DFT results

## Ca-Ag-Zn compound Ca<sub>2</sub>Ag<sub>5</sub>Zn<sub>2</sub> (space group P4/mmm), neutral calcium interstitial (Ca<sub>i</sub>), 36-atom cell
DFT-HSE06 results
density of states within about 0.4 eV of the Fermi energy: 0.334 states/eV per atom

## PtTa<sub>2</sub>S<sub>2</sub>Se<sub>4</sub>, 2D sheet
AM05 results
density of states within about 0.4 eV of the Fermi energy: 0.147 states/eV per atom

## ScPt<sub>5</sub>Si (scandium platinum silicide) (space group P4/mmm), neutral platinum vacancy (VPt) (11-fold site), 28-atom cell
DFT-r2SCAN results
density of states within about 0.4 eV of the Fermi energy: 0.307 states/eV per atom

## Yb<sub>2</sub>SnGe<sub>2</sub> (ytterbium tin germanide) (space group P4/mbm), neutral tin vacancy (VSn), 30-atom cell
DFT-PBEsol results
remark: doubtful: the average over energy may be far from the value at the Fermi level itself, and can even change the other way
density of states within about 0.4 eV of the Fermi energy: 4.436 states/eV per atom

## Hf<sub>3</sub>Ti<sub>2</sub>VN<sub>6</sub> (hafnium titanium vanadium nitride) (space group P3m1), ruthenium-for-vanadium substitution (Ru<sub>V</sub>), 1 in 4
DFT-r2SCAN results
density of states within about 0.4 eV of the Fermi energy: 0.386 states/eV per atom
degree of spin polarisation around E<sub>F</sub>: 17.76 %
total spin magnetic moment of the cell: 6.448 μ_B
highest spin moment of any atom: 1.716 μ_B

## ScHfN<sub>2</sub> (scandium hafnium nitride) (space group P6<sub>3</sub>/mmc), neutral boron interstitial (B<sub>i</sub>), 32-atom cell
HISS results
density of states within about 0.4 eV of the Fermi energy: 0.178 states/eV per atom

## ZrNb<sub>2</sub>VN<sub>4</sub> (zirconium niobium vanadium nitride) (space group Pmm2), titanium-for-niobium substitution (Ti<sub>Nb</sub>) (site 1 of 2), 1 in 8
DFT-r2SCAN results
density of states within about 0.4 eV of the Fermi energy: 0.406 states/eV per atom

## MgSc4Cu5 (space group P4/mmm)
DFT-r2SCAN results
density of states within about 0.4 eV of the Fermi energy: 0.649 states/eV per atom

## Ti3Ni3Ge2Si (space group P-62m), neutral Si-on-Ge antisite, 27-atom cell
DFT-PBEsol results
density of states within about 0.4 eV of the Fermi energy: 0.708 states/eV per atom

## Ca-Pt-Au compound Ca<sub>8</sub>Pt<sub>5</sub>Au (space group I-4), scandium-for-calcium substitution (ScCa) (3-fold site), 1 in 16
DFT-r2SCAN results
density of states within about 0.4 eV of the Fermi energy: 0.410 states/eV per atom

## V-Pd compound VPd<sub>12</sub> (space group Im-3)
DFT-r2SCAN results
density of states within about 0.4 eV of the Fermi energy: 1.194 states/eV per atom

## La-Ag-Cu compound LaAg<sub>8</sub>Cu<sub>4</sub> (space group C2/m), platinum-for-silver substitution (PtAg) (14-fold site), 1 in 16
DFT-r2SCAN results
density of states within about 0.4 eV of the Fermi energy: 0.329 states/eV per atom

## Ca-Sr-Ni-Pd compound Ca<sub>2</sub>Sr<sub>6</sub>NiPd (space group Amm2)
OFR2 results
density of states within about 0.4 eV of the Fermi energy: 0.731 states/eV per atom

## UPd₂Al₃ (space group P6/mmm, no. 191)
DFT-HSE06 results
remark: not the ground state
density of states within about 0.4 eV of the Fermi energy: 0.362 states/eV per atom
degree of spin polarisation around E<sub>F</sub>: 9.17 %
highest spin moment of any atom: 2.463 μ_B
experimental value: ordered moment = 0.85 μB (hexagonal, for U)

## Sr-Au-Bi compound Sr<sub>2</sub>Au<sub>2</sub>Bi (space group P4/mbm), indium-for-gold substitution (InAu), 1 in 12
DFT-HSE06 results
density of states within about 0.4 eV of the Fermi energy: 0.432 states/eV per atom

## SrCaYO<sub>3</sub> (strontium calcium yttrium oxide) (space group C2/m)
DFT-r2SCAN results
density of states within about 0.4 eV of the Fermi energy: 0.199 states/eV per atom
mixing energy relative to Ca<sub>2</sub>YO<sub>3</sub> and Sr<sub>2</sub>YO<sub>3</sub> in the P-3m1 structure: 24.91 meV atom⁻¹

## Sc3Rh2In3 (space group P-62m), Ir substituting for Rh, 1 in 6
DFT-HSE06 results
density of states within about 0.4 eV of the Fermi energy: 0.466 states/eV per atom

## Mg-Zn-Ga-Al compound MgZnGaAl<sub>2</sub> (space group I4mm), indium-for-magnesium substitution (InMg), 1 in 5
DFT-PBEsol results
density of states within about 0.4 eV of the Fermi energy: 0.235 states/eV per atom

## Sc<sub>3</sub>InTi<sub>2</sub>Zn<sub>2</sub>N<sub>2</sub> (space group Fmmm)
DFT (LDA) results
density of states within about 0.4 eV of the Fermi energy: 0.670 states/eV per atom

## Nb4Cr4CN3 (space group Amm2), S substituting for N (site 2 of 2), 1 in 6
DFT-HSE06 results
density of states within about 0.4 eV of the Fermi energy: 0.261 states/eV per atom

## HfZr<sub>4</sub>TiN<sub>6</sub> (hafnium zirconium titanium nitride) (space group Pm), boron-for-nitrogen substitution (BN) (next to 2 Ti and 4 Zr), 1 in 12
r²SCAN+D3(BJ) results
density of states within about 0.4 eV of the Fermi energy: 0.318 states/eV per atom

## Y3PdIn2Al3 (space group P31m)
DFT-r2SCAN results
density of states within about 0.4 eV of the Fermi energy: 0.301 states/eV per atom

## La-Au-Zn-Ga compound La<sub>2</sub>Au<sub>3</sub>ZnGa<sub>4</sub> (space group P-4m2), neutral lanthanum-on-gold antisite (LaAu) (4-fold site), 30-atom cell
DFT-r2SCAN results
density of states within about 0.4 eV of the Fermi energy: 0.421 states/eV per atom

## Ti-Nb-Zn compound Ti<sub>2</sub>NbZn<sub>3</sub> (space group P4/mmm), zirconium-for-titanium substitution (ZrTi), 1 in 8
DFT-r2SCAN results
density of states within about 0.4 eV of the Fermi energy: 0.776 states/eV per atom